Computed values

Task: estimate the PBEsol ΔSCF on r2SCAN+rVV10 geometries result for a surface Rh atom (bonded to 9 Rh, and to Cl of the adsorbate; level with the adsorbate-free surface's top heavy atom; one of 6 alike) beside reacted Si2Cl6 (split into 2 × Cl2Si (on Rh) and 2 × Cl (on Rh)) on bare Rh(111) surface (adsorption density 1.01 nm⁻²) (remark: its lab check passed, but had no case like this; other products may be lower).
Answer: Rh 3d5/2 binding energy (referenced to the Fermi level, calibrated to one measured line) 306.87 eV and Rh 3d5/2 core-level shift with respect to the substrate line -0.35 eV